| Formula | Symmetry | Method | Result | experiment |
|---|---|---|---|---|
| CaAlSi4N7 | P63mc | HSE06 | calculated least direct gap 3.57 eV | - |
| monoclinic VAg2LiO4 | Cc | r2SCAN | calculated least direct gap 1.83 eV | - |
| triclinic CrInBr7 | P-1 | r2SCAN+U+rVV10 | calculated least direct gap 0.46 eV | - |
| monoclinic Ga2SiS5 | C2/m | r2SCAN+rVV10 | calculated least direct gap 2.86 eV | - |
| alpha-CsHF2 | I4/mcm | HSE06 | calculated least direct gap 8.62 eV | - |
| orthorhombic InYBa3Sb4 | P212121 | r2SCAN | calculated least direct gap 1.34 eV | - |
| monoclinic MgGeO4H2 | Pm | HSE06+D3 | calculated least direct gap 5.58 eV | - |
| orthorhombic NbRbCs2Se4 | P212121 | HSEsol | calculated least direct gap 2.89 eV; calculated band gap with spin-orbit coupling 2.86 eV; density 4.24 g/cm³; energy above competing phases 0 meV/atom | - |
| rhombohedral Ru2SeS3 | R-3 | HSE06 | calculated least direct gap 1.64 eV | - |
| monoclinic VRuLi2O6 | Pc | HSE06 | calculated least direct gap 2.08 eV | - |
| cubic CuAg3TeS | I213 | HSE06+D3 | calculated least direct gap 1.18 eV; calculated band gap with spin-orbit coupling 0.99 eV; density 7.76 g/cm³; energy above competing phases 55 meV/atom | - |
| monoclinic OsSb2O6 | C2/c | HSE06 | calculated least direct gap 1.60 eV; density 7.65 g/cm³ | - |
| orthorhombic MoYB4 | Pbam | HSE06 | calculated least direct gap 0.64 eV | band gap = 0.28 eV (resistivity vs temperature) |
| orthorhombic MgGeP2 | Pna21 | HSE06 | calculated least direct gap 2.38 eV; density 2.98 g/cm³; energy above competing phases 4 meV/atom | MgGeP2 (sphalerite, F-43m): band gap = 2.0 eV, density = 2.92 g/cm³ (298 K, X-ray) |
| triclinic NbOF | P-1 | HSE06 | calculated least direct gap 0.65 eV; density 5.10 g/cm³ | - |
| monoclinic HfScLaCaO6 | P21 | HSE06 | calculated least direct gap 6.10 eV | - |